We ran an optimally tuned hybrid on lithium orthotitanate (space group No. 63) and found that its theoretical energy band gap is 7.83 eV.
We ran HSE06 on Ga₂Si₂O₇ (space group No. 14) and found that its theoretical energy band gap is 5.80 eV.
When cubic perovskite yttrium monoaluminate is calculated with HSE06, the theoretical energy band gap is 4.40 eV.
When BaAuO₂ (barium gold oxide) (space group No. 12) is calculated with HSE06, the theoretical energy band gap is 2.74 eV.
When Ba₂Mg(BO₃)₂ (space group No. 166) is calculated with HSE06, the theoretical energy band gap is 6.61 eV.
We ran r2SCAN on BaCoSi₂ (barium cobalt silicide) (space group No. 63) (ISPIN = 1) and found that its theoretical energy band gap is 0.00 eV.
We ran r2SCAN on MgBe₂N₂ (magnesium beryllium nitride) (space group No. 164) and found that its theoretical energy band gap is 4.78 eV.
We ran HSE06 on CuAsSe (space group No. 60) and found that its theoretical energy band gap is 0.63 eV.
When RbKS (rubidium potassium sulfide) (space group No. 62) is calculated with HSE06, the theoretical energy band gap is 3.30 eV.
When AlSiP₃ (space group No. 62) is calculated with r2SCAN, the theoretical energy band gap is 0.52 eV.
When Hf₆ON (space group No. 148) is calculated with r2SCAN, the theoretical energy band gap is 0.00 eV.
We ran HSE06 on barium zinc fluoride (space group No. 36) and found that its theoretical energy band gap is 7.14 eV.
When TiNb2C3 (space group C2/c) is calculated with r2SCAN, the theoretical energy band gap is 0.00 eV.
When Sc₅Te₃ (scandium telluride) (space group No. 193) is calculated with r2SCAN, the theoretical energy band gap is 0.00 eV.
We ran G0W0 with spin-orbit coupling on ordered ZnSiAs₁.₅P₀.₅ (space group No. 5) and found that its theoretical energy band gap is 1.90 eV.
When SrMn₂As₂ (strontium manganese arsenide) (space group No. 139) is calculated with r2SCANh, the theoretical energy band gap is 1.16 eV.
We ran HSE06 on SrLa₂Y₂O₇ (strontium lanthanum yttrium oxide) (space group No. 36) and found that its theoretical energy band gap is 5.81 eV.
When SrMg₂N₂ (strontium magnesium nitride) (space group No. 164) is calculated with HSE06, the theoretical energy band gap is 2.91 eV.
We ran HSE06 on Li₂CdO₂ (lithium cadmium oxide) (space group No. 164) and found that its theoretical energy band gap is 3.61 eV.
When Tl₂SnSb₂Se₆ (space group No. 147) is calculated with HSE06 with spin-orbit coupling, the theoretical energy band gap is 1.05 eV.
When Li₈PtO₆ (lithium platinum oxide) (space group No. 148) is calculated with HSE06, the theoretical energy band gap is 4.02 eV.
When CaLa₂Se₄ (calcium lanthanum selenide) (space group No. 122) is calculated with HSE06, the theoretical energy band gap is 2.60 eV.
When the La-Sn compound La₅Sn₃ (space group No. 193) is calculated with r2SCAN, the theoretical energy band gap is 0.00 eV.
When C1b MnPtSb is calculated with r2SCAN, the theoretical energy band gap is 0.00 eV.